Relaxed structures from a DFT study of these cases:
- an O vacancy with added 2 H near the interface of orthorhombic Hf0.5Zr0.5O2(100) on amorphous SiO2
- an O vacancy near the interface of orthorhombic Hf0.5Zr0.5O2(100) on amorphous SiO2

They can include metastable forms and reference structures, such as a clean host or a free molecule. Learned potentials proposed many of the starting structures, and made any amorphous part.

A periodic cell (H2Hf25O173Si37Zr25), relaxed in r2SCAN:
262
Lattice="11.3069 0 0 0.0483 11.343 0 0 0 25.8547" pbc="T T T"
O 11.16 10.262 0.006
O 6.71 1.045 0.153
O 2.849 5.997 0.169
O 4.923 7.636 0.223
O 7.241 8.825 0.249
O 9.284 1.865 0.28
O 0.315 6.756 0.305
O 4.846 4.09 0.412
O 2.418 10.907 0.367
Zr 2.407 1.829 0.947
Zr 9.089 4.1 0.937
Hf 1.064 4.95 0.934
Hf 3.53 9.292 1.066
Zr 11.277 8.593 1.16
Zr 4.626 5.824 1.29
Zr 6.813 10.675 1.273
Hf 10.448 0.596 1.425
Hf 5.893 2.754 1.361
Hf 8.21 7.374 1.387
O 8.781 10.72 1.728
O 4.235 1.565 1.77
O 10.895 3.659 1.815
O 6.58 6.159 1.845
O 1.839 8.417 1.872
O 0.925 1.071 2.447
O 7.678 3.296 2.43
O 2.009 3.398 2.431
O 5.306 10.068 2.411
O 9.901 7.902 2.535
O 8.882 5.584 2.567
O 4.145 7.896 2.645
O 6.469 1.009 2.741
O 3.219 5.557 2.683
O 11.026 10.211 2.651
O 0.695 6.085 2.92
O 7.464 8.648 2.947
O 5.28 3.978 3.022
O 3 10.692 3.008
O 9.772 1.591 3.107
Zr 4.584 0.498 3.62
Zr 0.251 2.836 3.608
Zr 7.041 5.085 3.648
Zr 2.418 7.297 3.608
Zr 9.244 9.676 3.692
Hf 1.246 10.859 3.949
Hf 7.936 1.796 4.025
Hf 3.414 4.043 4.035
Hf 10.296 6.271 3.994
Hf 5.626 8.577 3.961
O 3.447 1.949 4.446
O 10.316 4.209 4.508
O 5.814 6.514 4.458
O 1.236 8.771 4.475
O 8.063 11.081 4.51
O 0.488 1.251 5.012
O 9.557 8.061 5.03
O 5.027 10.326 5.035
O 7.284 3.534 5.084
O 2.734 5.792 5.135
O 1.655 3.528 5.241
O 8.462 5.792 5.193
O 3.926 8.065 5.25
O 10.683 10.356 5.2
O 6.157 1.285 5.328
O 6.947 8.801 5.647
O 4.659 4.229 5.723
O 0.156 6.474 5.709
O 2.412 11.046 5.719
O 9.165 1.995 5.768
Zr 0.083 8.601 6.229
Zr 2.256 1.767 6.313
Zr 9.113 4.065 6.308
Zr 4.55 6.335 6.288
Zr 6.803 10.881 6.278
Hf 10.378 0.574 6.532
Hf 8.094 7.375 6.535
Hf 3.592 9.657 6.629
Hf 5.84 2.866 6.683
Hf 1.357 5.117 6.667
O 6.425 6.176 7.074
O 1.928 8.456 7.103
O 8.649 10.846 7.137
O 4.099 1.723 7.154
O 10.945 3.937 7.183
O 0.717 1.184 7.622
O 9.86 7.929 7.621
O 3.145 5.645 7.716
O 11.094 10.121 7.695
O 5.36 10.217 7.657
O 7.635 3.414 7.768
O 8.798 5.684 7.831
O 4.272 7.96 7.86
O 6.44 1.175 7.998
O 2.007 3.394 7.951
O 0.751 6.244 8.345
O 7.45 8.484 8.257
O 9.68 1.735 8.45
O 5.262 3.96 8.433
O 2.972 10.791 8.393
Zr 9.162 9.618 8.731
Zr 4.625 0.587 8.949
Zr 6.97 5.258 8.91
Zr 2.492 7.438 8.898
H 9.882 0.877 9.025
Zr 0.245 2.916 8.998
Hf 10.238 6.456 9.216
Hf 5.678 8.709 9.291
Hf 1.048 10.75 9.299
Hf 7.762 2.012 9.423
Hf 3.454 4.082 9.36
O 5.692 6.6 9.677
O 1.148 8.744 9.678
O 10.123 11.07 9.723
H 7.768 11.268 9.723
O 10.313 4.369 9.802
O 3.553 2.025 9.934
O 0.662 1.254 10.211
O 2.75 5.859 10.288
O 9.696 8.294 10.269
O 5.168 10.468 10.278
O 8.459 6.032 10.392
O 7.281 3.771 10.468
O 3.921 8.219 10.54
O 1.63 3.591 10.622
O 6.181 1.5 10.714
O 7.062 8.958 10.862
O 11.327 6.525 11.016
O 9.182 2.175 11.058
O 4.652 4.298 11.104
O 2.517 10.948 11.173
Zr 2.322 1.598 11.542
Zr 9.098 4.261 11.488
Zr 4.489 6.422 11.476
Zr 0.226 8.693 11.591
Hf 10.348 0.383 11.653
Zr 6.756 10.96 11.67
Hf 8.314 7.624 11.822
Hf 1.28 5.307 11.882
O 6.438 6.441 12.147
Hf 5.928 3.086 12.22
O 8.609 11.007 12.163
O 1.955 8.232 12.322
Hf 3.458 9.531 12.331
O 10.928 3.982 12.513
O 0.483 1.505 12.713
O 3.061 5.86 12.884
O 3.696 1.246 12.98
O 8.84 5.845 12.971
O 9.925 8.201 12.954
O 10.994 10.361 13.044
O 5.207 10.471 13.145
O 6.272 1.302 13.239
O 4.682 7.814 13.191
O 1.988 3.404 13.298
O 7.508 3.859 13.27
Si 0.396 2.924 13.449
O 7.331 8.406 13.471
Si 6.181 7.319 13.553
O 4.656 3.584 13.714
Si 4.924 0.6 13.838
O 0.83 5.931 13.793
Si 10.346 9.293 14.09
Si 7.89 5.219 14.15
O 2.719 9.961 14.164
Si 3.234 3.62 14.443
Si 2.307 6.204 14.355
O 6.592 6.133 14.619
O 11.115 2.758 14.894
O 0.34 8.754 14.869
O 2.904 4.981 15.244
O 2.593 7.535 15.199
Si 1.918 9.014 15.186
O 9.205 9.622 15.185
O 4.817 0.74 15.462
O 2.904 2.424 15.495
O 8.757 5.028 15.499
O 0.366 0.323 15.979
Si 11.096 1.809 16.199
Si 4.126 1.891 16.406
O 9.567 7.379 16.5
O 9.531 1.648 16.571
O 5.068 3.215 16.603
Si 9.243 8.963 16.682
O 1.835 9.624 16.708
Si 9.448 5.79 16.763
O 10.839 5.027 17.098
Si 0.576 10.537 17.158
O 0.582 2.639 17.336
O 7.517 3.107 17.362
O 10.487 9.715 17.421
O 7.818 9.151 17.478
Si 6.062 3.609 17.815
O 3.678 1.437 17.901
Si 8.728 2.189 17.86
Si 11.121 3.811 18.147
O 8.651 5.587 18.14
O 6.116 5.179 18.231
O 0.818 0.03 18.515
O 8.132 0.922 18.651
O 9.767 3.095 18.727
Si 7.099 8.919 18.941
O 5.596 2.736 19.095
Si 7.375 5.825 19.066
O 5.478 9.035 19.195
Si 4.267 1.855 19.371
O 0.716 4.307 19.362
O 7.368 7.397 19.374
O 1.289 6.895 19.693
O 7.779 9.989 19.945
Si 8.463 0.08 19.985
Si 0.329 10.956 19.981
O 4.699 0.518 20.142
O 0.581 9.379 20.055
O 10.08 11.231 20.136
O 3.318 2.671 20.419
Si 1.187 5.432 20.386
O 3.093 8.719 20.425
O 7.518 5.063 20.479
Si 1.555 8.232 20.574
Si 4.699 8.777 20.618
O 2.654 5.115 20.955
O 1.017 0.445 21.133
O 7.989 0.951 21.235
O 5.104 4.383 21.218
O 5.193 7.421 21.359
Si 3.595 3.921 21.451
Si 4.696 0.145 21.723
Si 6.602 4.624 21.735
O 0.187 5.514 21.661
O 5.082 9.921 21.704
O 1.058 7.941 22.096
O 7.214 3.264 22.325
O 3.276 0.398 22.39
Si 7.24 1.665 22.437
O 5.756 1.043 22.546
Si 1.706 0.652 22.562
Si 0.445 6.616 22.827
O 6.506 5.774 22.874
Si 5.455 7.011 22.907
O 3.404 3.674 23.047
O 1.414 2.137 23.14
O 4.077 6.663 23.662
O 10.386 6.757 23.671
O 6.149 8.225 23.748
O 1.218 10.923 23.663
O 8.09 1.365 23.787
O 1.602 6.199 23.859
Si 2.521 2.846 24.131
Si 2.81 6.933 24.671
O 3.308 1.72 24.964
O 2.636 8.464 25.161
Si 1.117 11.095 25.25
Si 7.907 1.881 25.282
Si 10.168 6.424 25.258
Si 5.856 8.669 25.255
O 1.866 3.575 25.478
O 10.663 4.772 25.509
O 7.411 3.384 25.638
O 5.183 10.093 25.64
O 0.574 1.221 25.775
O 8.619 5.878 25.8
O 9.659 7.971 25.841

A periodic cell (H2Hf25O173Si37Zr25, charge +1, net moment 1 μB), relaxed in r2SCAN:
262
Lattice="11.3069 0 0 0.0483 11.343 0 0 0 25.8547" pbc="T T T"
O 11.159 10.261 0.019
O 2.862 5.992 0.138
O 6.715 1.045 0.168
O 4.932 7.636 0.21
O 9.288 1.858 0.28
O 0.329 6.756 0.302
O 7.25 8.823 0.254
O 4.851 4.081 0.418
O 2.42 10.897 0.365
Zr 2.411 1.816 0.95
Zr 9.106 4.092 0.931
Hf 1.081 4.954 0.937
Hf 3.535 9.273 1.034
Zr 11.278 8.588 1.163
Zr 4.628 5.825 1.272
Zr 6.816 10.67 1.273
Hf 10.45 0.591 1.429
Hf 5.897 2.746 1.366
Hf 8.218 7.367 1.38
O 8.782 10.716 1.741
O 4.239 1.557 1.784
O 10.913 3.651 1.818
O 6.585 6.156 1.841
O 1.845 8.418 1.869
O 7.682 3.288 2.433
O 5.309 10.058 2.41
O 0.922 1.059 2.461
O 2.024 3.376 2.454
O 9.902 7.9 2.538
O 3.203 5.555 2.65
O 8.897 5.576 2.557
O 4.152 7.89 2.637
O 11.029 10.206 2.668
O 6.465 0.997 2.766
O 0.7 6.094 2.921
O 5.282 3.978 3.026
O 7.474 8.634 2.962
O 2.995 10.694 3.031
O 9.772 1.584 3.117
Zr 4.577 0.469 3.617
Zr 0.254 2.815 3.61
Zr 7.055 5.074 3.628
Zr 2.414 7.311 3.598
Zr 9.254 9.678 3.697
Hf 5.638 8.564 3.948
Hf 7.935 1.779 4.032
Hf 3.421 4.043 4.005
Hf 10.303 6.277 3.985
Hf 1.235 10.854 3.973
O 5.801 6.494 4.448
O 3.488 1.947 4.475
O 10.333 4.209 4.508
O 1.233 8.77 4.496
O 8.064 11.063 4.528
O 0.504 1.25 5.045
O 9.576 8.066 5.033
O 5.053 10.31 5.042
O 7.281 3.526 5.075
O 2.75 5.783 5.108
O 1.672 3.522 5.228
O 8.467 5.786 5.166
O 3.929 8.055 5.24
O 10.685 10.367 5.244
O 6.19 1.27 5.404
O 4.653 4.197 5.75
O 0.163 6.49 5.713
O 6.949 8.778 5.674
O 2.454 11.047 5.732
O 9.156 1.976 5.772
Zr 2.302 1.765 6.277
Zr 9.107 4.04 6.264
Zr 4.574 6.308 6.251
Zr 0.05 8.636 6.275
Zr 6.859 10.845 6.306
Hf 8.146 7.37 6.521
Hf 10.356 0.577 6.625
Hf 1.345 5.114 6.611
Hf 3.634 9.638 6.592
Hf 5.841 2.849 6.7
O 6.44 6.106 7.037
O 1.936 8.494 7.112
O 4.122 1.721 7.235
O 10.948 3.933 7.156
O 8.678 10.798 7.172
O 0.806 1.125 7.633
O 9.877 7.938 7.626
O 3.14 5.609 7.681
O 5.379 10.194 7.684
O 7.614 3.417 7.76
O 8.84 5.644 7.777
O 4.303 7.934 7.839
O 11.066 10.195 7.784
O 1.965 3.361 7.92
O 6.489 1.156 8.097
O 0.789 6.232 8.338
O 7.47 8.258 8.282
O 3.046 10.777 8.4
O 9.726 1.739 8.461
O 5.24 3.956 8.532
Zr 7.012 5.275 8.843
Zr 0.127 2.86 8.944
Zr 2.516 7.425 8.853
Zr 8.981 9.671 8.948
Zr 4.712 0.566 9.013
Hf 10.25 6.419 9.126
Hf 1.157 10.83 9.122
Hf 3.325 4.029 9.246
Hf 5.73 8.713 9.234
Hf 7.898 1.983 9.395
O 1.239 8.784 9.642
O 5.702 6.583 9.682
O 10.309 4.359 9.807
H 8.289 0.071 9.871
O 3.558 1.965 9.985
O 0.585 1.214 10.174
O 9.709 8.1 10.218
O 2.809 5.798 10.261
O 8.439 5.992 10.35
H 5.412 4.086 10.371
O 5.167 10.42 10.383
O 10.652 10.388 10.363
O 7.287 3.735 10.463
O 3.914 8.215 10.508
O 1.636 3.553 10.617
O 7.355 9.131 10.685
O 6.33 1.378 10.845
O 0.074 6.543 10.99
O 9.2 2.233 11.146
O 4.779 4.212 11.11
O 2.261 10.882 11.149
Zr 4.488 6.489 11.435
Zr 0.162 8.678 11.42
Zr 2.23 1.583 11.526
Zr 9.084 4.309 11.477
Hf 10.181 0.491 11.673
Hf 8.33 7.61 11.725
Hf 1.295 5.294 11.859
Zr 6.731 10.83 11.872
O 6.449 6.561 12.099
O 1.87 8.238 12.27
Hf 3.35 9.551 12.295
Hf 6.032 2.928 12.367
O 8.535 11.21 12.429
O 10.916 4.032 12.507
O 0.377 1.537 12.688
O 3.09 5.843 12.838
O 8.834 5.894 12.944
O 9.905 8.239 12.862
O 3.565 1.106 12.977
O 11.013 10.378 12.966
O 4.637 7.849 13.14
O 7.229 8.651 13.243
O 5.122 10.418 13.21
O 1.957 3.372 13.286
O 7.492 3.919 13.332
O 6.162 1.233 13.424
Si 0.346 2.954 13.448
Si 6.175 7.473 13.476
O 4.6 3.486 13.654
O 0.865 5.91 13.767
Si 4.765 0.521 13.919
Si 10.358 9.316 14.018
O 2.665 9.953 14.136
Si 7.896 5.317 14.155
Si 2.339 6.197 14.323
Si 3.202 3.584 14.432
O 6.663 6.344 14.569
O 0.317 8.73 14.813
O 11.072 2.786 14.891
O 9.197 9.606 15.109
O 2.952 4.976 15.201
O 2.593 7.534 15.165
Si 1.881 8.998 15.167
O 4.642 0.654 15.533
O 2.843 2.426 15.504
O 8.746 5.088 15.493
O 0.372 0.354 15.955
Si 11.079 1.829 16.198
Si 4.034 1.873 16.452
O 9.561 7.41 16.503
O 9.521 1.646 16.577
O 5.041 3.156 16.586
Si 9.222 8.995 16.636
O 1.791 9.617 16.678
Si 9.446 5.824 16.773
O 10.834 5.055 17.093
Si 0.556 10.563 17.137
O 0.569 2.667 17.323
O 7.491 3.088 17.353
O 7.788 9.185 17.416
O 10.451 9.767 17.371
Si 6.031 3.58 17.801
O 3.578 1.467 17.949
Si 8.717 2.196 17.866
Si 11.112 3.836 18.144
O 8.628 5.58 18.123
O 6.087 5.159 18.184
O 0.804 0.047 18.495
O 8.132 0.934 18.67
O 9.755 3.119 18.714
Si 7.085 8.936 18.892
Si 7.335 5.824 19.025
O 5.55 2.733 19.089
O 5.472 9.078 19.18
O 7.322 7.4 19.286
Si 4.219 1.867 19.405
O 0.718 4.327 19.351
O 1.315 6.908 19.684
O 7.812 9.966 19.902
Si 8.471 0.068 19.987
O 0.597 9.388 20.02
Si 0.338 10.965 19.972
O 10.091 11.243 20.142
O 4.661 0.522 20.153
O 7.481 5.08 20.444
Si 1.19 5.449 20.381
O 3.106 8.741 20.44
O 3.288 2.677 20.466
Si 1.567 8.248 20.567
Si 4.715 8.8 20.613
O 2.646 5.127 20.972
O 1.039 0.443 21.123
O 5.094 4.375 21.231
O 7.972 0.901 21.252
O 5.221 7.439 21.339
Si 3.582 3.935 21.48
O 0.173 5.539 21.641
Si 4.693 0.152 21.735
Si 6.6 4.625 21.718
O 5.116 9.935 21.704
O 1.048 7.963 22.083
O 7.241 3.265 22.284
O 3.276 0.367 22.422
Si 7.237 1.667 22.43
O 5.738 1.08 22.544
Si 1.707 0.644 22.565
Si 0.44 6.634 22.811
O 6.515 5.775 22.859
Si 5.473 7.02 22.887
O 1.425 2.13 23.147
O 3.398 3.696 23.078
O 4.087 6.678 23.635
O 10.388 6.762 23.67
O 6.171 8.223 23.741
O 1.197 10.921 23.664
O 8.077 1.373 23.788
O 1.604 6.209 23.834
Si 2.522 2.843 24.144
Si 2.818 6.931 24.642
O 3.315 1.717 24.976
O 2.645 8.459 25.149
Si 5.872 8.668 25.245
Si 7.908 1.881 25.284
Si 10.179 6.421 25.254
Si 1.114 11.091 25.251
O 1.867 3.564 25.497
O 10.678 4.772 25.513
O 7.416 3.383 25.646
O 5.196 10.091 25.634
O 0.577 1.216 25.786
O 8.63 5.872 25.798
O 9.668 7.966 25.844

A periodic cell (H2Hf25O173Si37Zr25, charge +1, net moment 1 μB), relaxed in r2SCAN:
262
Lattice="11.3069 0 0 0.0483 11.343 0 0 0 25.8547" pbc="T T T"
O 11.164 10.25 0.009
O 2.862 5.984 0.124
O 6.724 1.033 0.158
O 4.934 7.631 0.201
O 7.253 8.811 0.246
O 9.295 1.848 0.274
O 0.332 6.743 0.29
O 4.854 4.068 0.409
O 2.425 10.891 0.355
Zr 2.417 1.804 0.941
Zr 9.111 4.079 0.923
Hf 1.085 4.943 0.93
Hf 3.54 9.272 1.038
Zr 11.289 8.574 1.148
Zr 4.633 5.817 1.255
Zr 6.827 10.658 1.262
Hf 10.456 0.577 1.419
Hf 5.901 2.732 1.356
Hf 8.226 7.352 1.37
O 8.793 10.701 1.73
O 4.247 1.537 1.768
O 10.918 3.64 1.809
O 6.59 6.143 1.83
O 1.85 8.399 1.866
O 7.692 3.267 2.422
O 2.029 3.362 2.445
O 5.316 10.035 2.388
O 0.931 1.043 2.453
O 9.917 7.879 2.526
O 3.215 5.536 2.639
O 8.902 5.561 2.553
O 4.157 7.869 2.626
O 11.039 10.188 2.658
O 6.471 0.979 2.758
O 0.711 6.072 2.913
O 7.488 8.622 2.945
O 5.293 3.956 3.016
O 3.001 10.669 3.004
O 9.784 1.571 3.106
Zr 4.581 0.448 3.602
Zr 0.262 2.805 3.596
Zr 7.066 5.053 3.62
Zr 2.42 7.283 3.589
Zr 9.271 9.652 3.686
Hf 5.655 8.533 3.921
Hf 7.947 1.761 4.019
Hf 3.433 4.026 3.994
Hf 10.316 6.254 3.983
Hf 1.244 10.838 3.959
O 3.488 1.932 4.447
O 5.825 6.472 4.439
O 10.342 4.188 4.498
O 1.256 8.756 4.493
O 8.085 11.043 4.51
O 0.512 1.238 5.035
O 9.589 8.04 5.021
O 5.059 10.272 5
O 7.292 3.503 5.063
O 2.765 5.76 5.11
O 1.679 3.515 5.228
O 8.484 5.759 5.168
O 3.944 8.011 5.22
O 10.7 10.348 5.237
O 6.208 1.232 5.395
O 6.973 8.755 5.644
O 4.668 4.177 5.727
O 0.183 6.463 5.709
O 2.467 11.039 5.703
O 9.179 1.965 5.755
Zr 2.291 1.772 6.254
Zr 9.135 4.026 6.265
Zr 4.592 6.274 6.256
Zr 0.053 8.605 6.263
Zr 6.879 10.799 6.272
Hf 8.145 7.337 6.523
Hf 3.615 9.582 6.524
Hf 10.374 0.573 6.609
Hf 1.394 5.106 6.642
Hf 5.865 2.831 6.674
O 6.448 6.095 7.037
O 1.933 8.453 7.095
O 4.121 1.679 7.166
O 10.99 3.929 7.159
O 8.688 10.817 7.157
O 0.827 1.12 7.629
O 9.875 7.921 7.612
O 5.357 10.164 7.614
O 7.642 3.381 7.712
O 3.178 5.62 7.711
O 8.831 5.618 7.796
O 4.306 7.936 7.834
O 11.063 10.185 7.779
O 2.046 3.359 7.97
O 6.463 1.153 8.131
O 0.803 6.242 8.339
O 7.463 8.284 8.25
O 3 10.711 8.344
O 9.764 1.753 8.443
O 5.269 3.934 8.447
Zr 4.611 0.475 8.828
Zr 0.207 2.879 8.943
Zr 6.968 5.226 8.88
Zr 2.538 7.428 8.863
Zr 8.976 9.677 8.924
Hf 10.258 6.406 9.11
Hf 1.126 10.82 9.123
Hf 5.73 8.712 9.224
Hf 7.952 2.001 9.331
Hf 3.479 4.048 9.363
O 5.715 6.603 9.68
O 1.247 8.795 9.656
H 8.244 0.081 9.846
O 10.362 4.365 9.81
O 3.72 1.934 10.028
O 0.606 1.214 10.171
O 9.717 8.102 10.191
O 2.791 5.833 10.282
O 5.271 10.498 10.322
O 7.374 3.735 10.384
O 8.448 5.997 10.35
O 10.646 10.399 10.367
O 3.942 8.231 10.528
O 1.696 3.528 10.646
H 5.375 1.653 10.655
O 7.386 9.131 10.65
O 6.301 1.51 10.949
O 0.069 6.555 10.996
O 9.225 2.236 11.119
O 2.331 10.907 11.145
O 4.725 4.306 11.164
Zr 0.148 8.673 11.416
Zr 2.259 1.597 11.527
Zr 9.098 4.311 11.451
Zr 4.498 6.431 11.458
Hf 10.196 0.52 11.671
Hf 8.353 7.607 11.685
Hf 1.3 5.309 11.874
Zr 6.753 10.709 11.934
O 6.468 6.638 12.116
O 1.84 8.269 12.293
Hf 3.338 9.539 12.326
O 8.511 11.284 12.413
Hf 5.91 3.164 12.462
O 10.92 4.04 12.491
O 0.412 1.556 12.683
O 3.056 5.914 12.889
O 8.884 5.939 12.929
O 9.867 8.295 12.853
O 3.569 1.263 13.005
O 10.982 10.425 12.982
O 4.632 7.901 13.164
O 7.173 8.812 13.156
O 5.08 10.529 13.211
O 1.933 3.446 13.34
Si 0.343 2.972 13.445
O 7.439 4.064 13.352
O 6.131 1.401 13.459
Si 6.18 7.584 13.462
O 0.804 5.985 13.749
O 4.564 3.651 13.821
Si 4.774 0.646 13.925
Si 10.324 9.359 14.022
O 2.624 10.008 14.139
Si 7.934 5.433 14.156
Si 2.264 6.267 14.345
Si 3.127 3.673 14.528
O 6.761 6.532 14.579
O 0.277 8.78 14.826
O 11.014 2.8 14.865
O 9.148 9.62 15.107
O 2.549 7.603 15.177
Si 1.841 9.063 15.179
O 2.811 5.056 15.28
O 4.608 0.715 15.542
O 8.756 5.147 15.498
O 2.795 2.483 15.568
O 0.329 0.387 15.944
Si 11.036 1.862 16.182
Si 4.005 1.914 16.483
O 9.559 7.451 16.534
O 9.482 1.684 16.569
O 5.002 3.202 16.634
Si 9.189 9.028 16.643
O 1.752 9.673 16.692
Si 9.444 5.865 16.795
O 10.83 5.097 17.115
Si 0.512 10.614 17.141
O 0.539 2.698 17.296
O 7.468 3.117 17.376
O 7.752 9.203 17.418
O 10.405 9.822 17.372
Si 6.011 3.608 17.836
Si 8.699 2.224 17.873
O 3.567 1.481 17.977
Si 11.102 3.858 18.144
O 8.613 5.603 18.132
O 6.07 5.186 18.222
O 0.748 0.105 18.496
O 8.142 0.946 18.669
O 9.745 3.144 18.716
Si 7.062 8.951 18.9
Si 7.329 5.846 19.05
O 5.547 2.745 19.12
O 5.449 9.076 19.18
O 0.726 4.322 19.349
O 7.325 7.423 19.309
Si 4.218 1.874 19.428
O 1.303 6.91 19.674
O 7.778 9.991 19.904
Si 8.459 0.081 19.991
O 0.611 9.405 19.976
Si 0.32 10.979 19.972
O 4.668 0.527 20.165
O 10.071 11.222 20.179
Si 1.19 5.452 20.374
O 3.287 2.681 20.491
O 7.486 5.093 20.463
O 3.094 8.732 20.451
Si 1.55 8.254 20.552
Si 4.701 8.796 20.618
O 2.647 5.139 20.968
O 1.034 0.447 21.121
O 7.957 0.931 21.24
O 5.092 4.393 21.242
O 5.22 7.436 21.336
Si 3.58 3.95 21.49
O 0.171 5.538 21.633
Si 4.692 0.148 21.745
Si 6.598 4.634 21.733
O 5.104 9.93 21.71
O 1.004 7.98 22.061
O 7.225 3.271 22.304
O 3.272 0.371 22.422
Si 7.23 1.672 22.436
Si 1.704 0.646 22.561
O 5.738 1.07 22.562
Si 0.427 6.641 22.797
O 6.516 5.783 22.872
Si 5.472 7.025 22.886
O 1.424 2.132 23.143
O 3.392 3.712 23.086
O 4.084 6.686 23.63
O 10.378 6.75 23.661
O 6.171 8.231 23.732
O 1.195 10.918 23.654
O 8.088 1.369 23.78
O 1.601 6.23 23.814
Si 2.523 2.841 24.14
Si 2.814 6.935 24.636
O 3.318 1.713 24.966
Si 10.18 6.407 25.245
O 2.64 8.46 25.151
Si 5.874 8.664 25.238
Si 1.118 11.082 25.241
Si 7.916 1.871 25.278
O 1.868 3.555 25.496
O 10.681 4.759 25.504
O 7.421 3.372 25.638
O 5.199 10.087 25.627
O 0.581 1.206 25.778
O 8.633 5.858 25.79
O 9.672 7.953 25.835
